Computed values

ScGeTe(100) surface in P4/nmm, No. 129, 5.7-Å-thick slab
functional: PBEsol
remark: doubtful
density of states within about 0.2 eV of the Fermi level: 0.641 states/eV per atom

Cs2SnCl6 in P-3m1, (10-10) surface, 12.5 Å film
functional: HISS
electron affinity: 2.91 eV

dreyerite (BiVO4), Cd incorporated on the Bi sublattice (Cd_Bi), 1/6 substitution
functional: r2SCAN
lattice constant a: 7.230 Å
lattice constant c: 6.417 Å
mean distance from the doped site to its 8 nearest neighbours: 2.443 Å
change in volume per atom: -2.368 %

VW3Co4Ge4 in Pm
functional: SOGGA
density of states within about 0.4 eV of the Fermi level: 0.734 states/eV per atom

ZrSHCl in R3m, No. 160, nanosheet, number of layers: 1
functional: HSE06+D3
calculated band gap: 3.13 eV

BaAuAl2Ge in I4mm, neutral Ba vacancy, 25-atom cell, from the pure elements
functional: r2SCAN
defect formation energy: 3.32 eV

CrMnAl2, (110) slab, thickness: approx. 10 Å
functional: HSE06
work function: 4.62 eV

Ba2SO in P-4m2, No. 115
functional: AM05
shear modulus (Hill average): 4.25 GPa
Young's modulus (Hill average): 12.30 GPa
energy of mixing from BaO and BaS in the F-43m structure: 53.62 meV/atom
Poisson's ratio (Hill average): 0.448
longitudinal speed of sound in a polycrystal: 3.338 km/s
transverse speed of sound in a polycrystal: 1.021 km/s

YSc6GaN8 in Pmm2, No. 25
functional: HSE06
calculated widest gap near the Fermi level: 1.200 eV
calculated gap between filled and empty levels: 1.200 eV

Ba4As in I4/m, No. 87, neutral native Ba interstitial (Ba_i), 25-atom cell, Ba-rich growth conditions
functional: PET-OMat-S (machine-learned potential)
defect formation energy: 1.37 eV

Ca2Cu3Zn(10-10) surface in P6_3/mmc, No. 194, 13.8-Å-thick slab
functional: r2SCAN+rVV10
surface energy: 0.87 J/m2

CaY2Ru, (110) slab, roughly 10 angstroms thick, using the ordered phase's crystallographic axes, outermost calcium atoms replaced by barium
functional: rev-vdW-DF2
density of states within about 0.2 eV of the Fermi level: 1.066 states/eV per atom